Relaxed structures from a DFT study of an O vacancy near the interface of amorphous ZrO2 on amorphous Al2O3

They can include metastable forms and reference structures, such as a clean host or a free molecule. Learned potentials proposed many of the starting structures, and made any amorphous part.

A reaction's end (Al52H2O157Zr40), relaxed in r2SCAN:
251
Lattice="11 0 0 0 11 0 0 0 23.5601" pbc="T T T"
Al 3.443 7.092 0.006
O 0.701 4.492 0.072
Zr 0.004 6.536 0.177
Zr 1.109 9.458 0.285
Zr 4.595 2.216 0.423
O 2.344 0.133 0.469
O 9.589 3.071 0.478
O 3.792 5.367 0.509
O 7.035 7.228 0.488
Zr 8.093 1.778 0.803
O 9.982 8.17 1.056
Zr 8.023 8.864 1.096
Zr 4.43 9.967 1.057
O 1.48 7.606 1.393
O 4.348 7.73 1.439
O 8.548 10.919 1.377
O 0.813 1.871 1.575
O 7.45 4.95 1.557
O 6.252 9.798 1.77
Zr 5.378 5.74 1.91
O 4.309 1.027 1.988
O 4.986 3.625 2.016
O 10.214 5.683 2.048
Zr 10.98 3.716 2.096
O 0.629 10.008 2.171
O 6.949 1.621 2.583
Zr 2.025 0.558 2.713
O 3.235 9.829 2.72
O 1.71 4.159 2.867
Zr 10.945 8.1 2.972
O 8.394 8.996 3.151
Zr 8.392 5.354 3.322
Zr 2.986 7.877 3.325
O 3.981 6.038 3.384
O 6.706 6.666 3.367
Zr 7.368 10.765 3.414
Zr 5.173 2.348 3.596
O 9.543 3.553 3.595
O 1.276 6.74 3.983
O 3.311 1.528 4.124
O 7.011 3.926 4.198
O 9.017 0.667 4.27
O 9.461 6.97 4.292
Zr 2.63 4.867 4.431
O 0.971 0.718 4.462
O 6.047 9.599 4.518
O 4.433 3.853 4.736
Zr 7.524 7.927 4.858
O 0.119 9.033 4.858
Zr 8.386 2.492 5.028
O 6.473 1.49 5.2
O 3.419 8.249 5.335
Zr 10.417 10.774 5.521
O 1.702 3.324 5.573
O 7.601 5.994 5.738
Zr 0.152 7.067 5.692
O 8.582 9.52 5.755
Zr 2.353 1.395 5.934
Zr 5.945 4.688 5.938
O 1.783 5.771 6.157
Zr 4.816 9.421 6.188
O 10.091 1.956 6.299
O 4.197 0.401 6.375
O 10.257 5.331 6.422
O 4.378 5.883 6.548
O 7.785 3.501 6.716
O 6.491 8.283 6.66
O 1.387 10.832 6.805
O 4.959 3.219 7.189
Zr 0.778 4.118 7.2
Zr 5.836 1.358 7.415
O 1.053 7.997 7.4
Zr 2.988 6.868 7.481
O 7.844 0.741 7.628
Zr 8.528 5.328 7.581
O 10.015 10.417 7.613
Zr 7.905 9.497 7.664
O 1.679 2.341 7.931
O 6.498 5.315 8.016
O 8.954 7.532 7.959
O 3.704 8.731 8.034
O 5.872 10.296 8.02
Zr 9.585 1.574 8.238
O 10.059 3.739 8.449
Zr 0.818 9.781 8.381
O 1.619 5.468 8.559
Zr 5.171 4.226 8.955
O 4.089 0.982 9.055
O 6.234 2.428 9.235
O 4.039 6.132 9.45
O 0.076 0.753 9.544
O 8.62 5.586 9.645
Zr 4.36 9.985 9.559
O 3.312 3.578 9.743
O 8.546 9.524 9.684
Zr 2.217 1.664 9.794
O 2.218 10.419 9.872
H 1.561 7.296 9.96
Zr 9.45 7.495 9.979
O 8.979 2.161 10.126
H 2.296 7.333 10.141
O 0.204 8.631 10.126
O 5.917 8.491 10.192
Zr 2.24 5.11 10.414
O 0.915 3.599 10.644
Zr 9.632 4.067 10.602
Zr 5.503 1.895 11.04
O 5.581 4.147 11.044
O 5.702 10.902 10.954
O 10.701 6.032 11.073
Zr 4.777 7.12 11.086
O 3.544 8.739 11.224
Zr 7.333 9.705 11.275
Zr 10.156 0.905 11.449
O 3.6 1.689 11.508
O 8.48 7.9 11.672
Zr 1.48 9.104 11.715
O 1.227 1.382 11.862
O 8.193 0.439 11.984
O 3.186 6.049 12.061
O 8.3 4.436 12.17
O 10.182 2.768 12.282
Al 6.588 4.726 12.31
O 6.31 6.502 12.264
Al 0.889 3.16 12.403
O 10.867 10.118 12.368
Al 10.804 6.27 12.838
O 6.397 2.196 12.89
Al 2.7 1.25 12.973
O 1.132 7.499 12.98
O 0.734 4.802 13.199
Al 7.618 7.367 13.187
O 6.981 9.11 13.228
O 2.1 10.446 13.4
Al 8.078 1.424 13.527
O 2.234 2.929 13.571
O 9.163 6.321 13.694
O 4.204 0.658 13.848
Al 2.767 6.624 13.753
O 9.779 0.79 13.892
O 6.655 4.632 14.075
O 3.574 8.22 14.097
Al 0.259 10.729 14.101
Al 8.443 4.594 14.172
Al 5.573 1.599 14.37
O 8.628 2.862 14.491
Al 3.58 10.023 14.461
O 4.396 5.896 14.564
O 6.98 0.541 14.7
Al 1.529 4.117 14.851
O 6.789 7.295 14.927
Al 6.843 9.778 14.861
O 0.854 1.22 15.064
Al 10.202 2.155 15.109
O 1.973 5.866 15.225
Al 4.928 7.557 15.157
Al 5.402 4.662 15.29
O 5.176 9.511 15.436
O 10.798 9.665 15.418
O 5.173 2.874 15.533
O 10.818 3.871 15.468
O 8.204 9.215 15.833
O 8.429 5.242 15.974
O 3.007 10.768 15.964
Al 8.19 7.345 16.114
Al 2.17 1.336 16.238
O 2.359 3.196 16.175
O 9.963 7.116 16.395
O 9.637 1.241 16.519
Al 10.224 5.215 16.614
Al 9.306 10.44 16.563
Al 0.045 8.478 16.709
O 4.318 7.367 16.813
O 5.837 4.921 17.042
Al 2.25 6.271 16.981
Al 4.321 10.314 17.184
Al 5.467 2.434 17.294
O 1.622 7.941 17.338
O 5.245 0.764 17.354
O 7.215 2.861 17.503
Al 7.624 4.663 17.492
O 0.699 5.532 17.53
Al 8.477 1.672 17.745
O 7.34 7.186 17.68
O 10.321 9.707 17.832
O 7.986 10.993 17.793
O 2.45 1.541 17.938
Al 2.513 3.39 17.964
Al 5.594 7.636 17.988
O 9.554 4.369 18.088
O 3.17 5.189 18.052
O 5.534 9.365 18.192
O 2.966 10.073 18.406
O 4.372 3.169 18.551
Al 4.874 4.983 18.62
Al 2.116 8.662 18.89
Al 6.901 10.219 18.911
O 1.127 3.559 19.111
Al 0.113 5.069 19.216
O 7.585 5.119 19.231
O 9.098 2.061 19.311
O 5.285 6.589 19.339
Al 8.006 6.957 19.442
Al 10.66 10.378 19.442
Al 2.647 0.509 19.457
O 9.743 6.824 19.619
O 0.821 0.636 19.731
O 7.686 8.84 19.696
Al 8.778 3.838 19.764
O 0.655 8.981 19.84
O 6.661 0.433 20.245
O 1.106 6.232 20.192
O 3.028 7.917 20.171
Al 0.942 2.32 20.362
O 5.301 4.425 20.418
O 2.7 2.016 20.456
Al 3.932 3.219 20.59
Al 10.982 7.543 20.605
O 9.4 10.788 20.569
Al 8.223 1.279 20.705
O 10.223 4.237 20.709
O 3.704 10.644 20.769
O 7.793 3.039 21.034
Al 2.669 6.314 21.026
Al 5.721 6.06 21.139
O 7.261 6.947 21.147
O 2.945 4.536 21.345
Al 5.249 0.282 21.442
Al 7.236 8.68 21.406
Al 3.95 8.889 21.367
O 5.025 2.213 21.581
O 5.648 9.364 21.631
Al 6.341 3.443 21.844
O 4.344 6.94 21.907
O 0.396 2.403 22.057
O 0.033 8.058 22.295
Al 9.463 10.624 22.331
O 8.394 1.006 22.473
Al 10.31 3.853 22.522
O 6.37 5.058 22.548
O 8.361 9.278 22.608
O 1.982 6.39 22.717
O 9.376 5.492 22.902
O 3.14 8.881 23.04
O 0.04 10.955 22.984
Al 2.473 4.538 23.124
O 5.101 0.325 23.223
Al 1.244 1.493 23.417
O 2.733 2.761 23.406
O 6.532 2.698 23.499
Al 7.717 5.698 23.494

A reaction's end (Al52H2O157Zr40), relaxed in r2SCAN:
251
Lattice="11 0 0 0 11 0 0 0 23.5601" pbc="T T T"
O 0.729 4.509 0.102
Zr 0.041 6.544 0.169
Zr 1.128 9.479 0.324
Zr 4.619 2.239 0.441
O 2.324 0.156 0.478
O 9.613 3.092 0.497
O 3.863 5.346 0.475
O 7.014 7.17 0.505
Zr 8.108 1.805 0.777
O 9.951 8.196 0.984
Zr 7.971 8.845 1.011
Zr 4.45 9.988 1.001
O 1.409 7.616 1.443
O 4.36 7.713 1.403
O 8.543 10.925 1.356
O 0.851 1.926 1.621
O 7.467 4.917 1.578
O 6.268 9.766 1.714
Zr 5.417 5.722 1.905
O 4.327 1.016 1.992
O 5.006 3.624 2.041
O 10.217 5.776 2.081
Zr 0.003 3.784 2.152
O 0.6 9.945 2.255
O 6.947 1.625 2.538
O 3.182 9.802 2.576
Zr 2.039 0.592 2.737
Zr 10.66 8.126 2.937
O 1.65 4.281 3.036
O 8.535 8.947 3.061
Zr 2.986 7.839 3.166
O 6.715 6.684 3.341
Zr 7.473 10.794 3.326
Zr 8.349 5.334 3.386
O 3.967 6.062 3.354
Zr 5.185 2.333 3.627
O 9.54 3.578 3.606
O 1.251 6.99 3.967
O 3.258 1.623 4.085
O 9.059 0.69 4.226
O 6.99 3.938 4.219
O 9.477 6.963 4.335
O 6.179 9.614 4.381
O 0.989 0.733 4.47
Zr 2.708 4.888 4.587
O 4.451 3.869 4.754
O 0.029 9.027 4.816
Zr 7.538 7.959 4.852
O 3.533 8.434 4.952
Zr 8.369 2.493 5.057
O 6.498 1.486 5.151
Zr 10.417 10.812 5.542
O 1.761 3.396 5.671
O 7.589 6.008 5.714
O 8.611 9.532 5.72
Zr 0.194 7.159 5.804
Zr 2.339 1.413 5.985
Zr 5.911 4.742 6.012
Zr 4.836 9.505 6.012
O 4.206 0.468 6.219
O 1.796 5.886 6.185
O 10.053 1.933 6.277
O 10.297 5.424 6.471
O 4.308 5.966 6.493
O 6.491 8.32 6.574
O 7.8 3.535 6.714
O 1.334 10.856 6.8
O 4.938 3.246 7.21
Zr 0.788 4.194 7.314
O 1.09 8.056 7.402
Zr 5.782 1.362 7.465
O 7.824 0.779 7.62
Zr 8.513 5.354 7.596
O 3.723 8.847 7.63
Zr 7.893 9.537 7.645
O 9.972 10.434 7.601
Zr 3.024 6.926 7.687
O 1.561 2.345 7.931
O 8.963 7.54 7.921
O 5.865 10.307 7.925
O 6.452 5.294 8.026
Zr 9.577 1.594 8.249
O 10.035 3.763 8.431
Zr 0.768 9.823 8.456
O 1.541 5.582 8.63
O 3.937 0.929 8.821
Zr 5.12 4.186 9.05
O 6.16 2.36 9.264
Zr 4.334 9.896 9.438
O 0.04 0.712 9.539
O 4.015 6 9.468
O 8.609 5.591 9.632
H 3.479 8.154 9.586
O 3.215 3.589 9.731
O 8.5 9.513 9.652
Zr 2.262 1.675 9.763
O 2.211 10.352 9.853
Zr 9.444 7.497 9.984
O 8.963 2.171 10.116
O 0.19 8.598 10.072
O 5.829 8.496 10.165
Zr 2.168 5.213 10.528
Zr 9.604 4.075 10.64
H 2.22 7.266 10.616
O 0.827 3.675 10.66
O 5.718 10.917 10.724
O 5.585 4.029 11.088
O 10.63 6.047 11.132
Zr 4.436 7.312 11.082
Zr 5.618 1.855 11.163
Zr 7.254 9.675 11.232
Zr 10.14 0.86 11.46
O 3.677 1.635 11.456
O 8.413 7.884 11.64
Zr 1.529 9.006 11.68
O 3.615 9.05 11.659
O 1.258 1.397 11.788
O 8.141 0.434 11.966
O 8.228 4.455 12.166
O 3.23 5.885 12.214
O 6.153 6.571 12.217
O 10.158 2.725 12.29
Al 6.502 4.84 12.293
O 10.889 10.097 12.328
Al 0.869 3.139 12.387
Al 2.722 1.217 12.915
Al 10.764 6.267 12.892
O 6.426 2.142 13
O 1.118 7.456 13.05
Al 7.511 7.367 13.138
O 0.676 4.765 13.225
O 6.941 9.126 13.207
O 2.065 10.463 13.431
Al 8.073 1.373 13.56
O 2.218 2.889 13.553
O 9.089 6.327 13.707
O 4.227 0.619 13.812
Al 2.735 6.581 13.82
O 9.774 0.75 13.882
O 6.598 4.634 14.062
Al 8.383 4.572 14.146
Al 0.274 10.698 14.082
O 3.498 8.175 14.227
Al 5.578 1.523 14.436
Al 3.553 9.998 14.437
O 8.625 2.845 14.489
O 4.358 5.854 14.672
O 6.997 0.48 14.764
Al 1.509 4.079 14.844
O 6.744 7.317 14.921
Al 6.83 9.707 14.871
O 0.83 1.209 15.078
Al 10.2 2.136 15.101
Al 4.884 7.522 15.204
Al 5.378 4.606 15.315
O 1.924 5.819 15.261
O 10.79 9.647 15.41
O 10.817 3.835 15.506
O 5.158 9.497 15.467
O 5.184 2.807 15.594
O 8.207 9.172 15.841
O 8.407 5.219 15.973
O 3.047 10.808 15.954
Al 8.19 7.296 16.069
Al 2.159 1.336 16.224
O 2.368 3.188 16.172
O 9.966 7.079 16.382
O 9.636 1.224 16.511
Al 9.302 10.421 16.543
Al 10.224 5.19 16.615
Al 0.033 8.454 16.69
O 4.292 7.338 16.868
Al 2.239 6.249 16.993
O 5.826 4.886 17.065
Al 4.325 10.295 17.171
O 1.608 7.921 17.335
Al 5.481 2.397 17.356
O 5.28 0.72 17.497
Al 7.614 4.673 17.511
O 7.222 2.854 17.56
O 0.687 5.519 17.56
Al 8.501 1.669 17.745
O 7.346 7.139 17.661
O 10.317 9.686 17.822
O 7.995 10.994 17.785
O 2.432 1.538 17.934
Al 2.489 3.38 17.963
Al 5.604 7.609 17.989
O 9.543 4.367 18.103
O 3.149 5.171 18.084
O 5.511 9.329 18.194
O 2.956 10.068 18.391
O 4.355 3.152 18.581
Al 4.857 4.971 18.621
Al 2.116 8.653 18.868
Al 6.852 10.253 18.853
O 1.115 3.546 19.131
Al 0.106 5.06 19.232
O 9.14 2.041 19.316
O 7.591 5.126 19.262
O 5.292 6.569 19.342
Al 2.641 0.504 19.438
Al 8.021 6.969 19.423
Al 10.658 10.364 19.421
O 9.751 6.841 19.637
O 7.663 8.862 19.637
O 0.817 0.619 19.737
Al 8.778 3.823 19.762
O 0.665 8.978 19.837
O 1.098 6.214 20.23
O 3.025 7.909 20.162
O 6.668 0.418 20.251
Al 0.935 2.298 20.368
O 5.301 4.415 20.424
O 2.692 1.997 20.468
Al 3.925 3.206 20.569
Al 10.998 7.551 20.611
O 9.414 10.764 20.575
Al 8.236 1.259 20.688
O 10.21 4.231 20.732
O 3.711 10.642 20.749
O 7.777 3.006 21.001
Al 2.682 6.302 21.008
Al 5.769 6.054 21.104
O 7.277 6.986 21.13
O 2.947 4.528 21.344
Al 7.226 8.719 21.337
Al 3.95 8.901 21.336
Al 5.245 0.3 21.424
O 5.019 2.211 21.573
O 5.641 9.374 21.655
Al 6.336 3.441 21.806
O 4.382 6.933 21.871
O 0.409 2.404 22.079
O 0.095 8.067 22.31
Al 9.473 10.62 22.331
O 8.421 1.015 22.465
Al 10.331 3.857 22.536
O 6.43 5.054 22.512
O 8.345 9.281 22.571
O 2.031 6.394 22.736
O 9.408 5.502 22.929
O 3.153 8.88 23.028
O 0.028 10.944 23.041
Al 2.501 4.542 23.119
O 5.101 0.357 23.209
Al 1.258 1.532 23.447
O 2.75 2.773 23.431
O 6.542 2.714 23.478
Al 7.744 5.66 23.51
Al 3.543 7.072 23.493
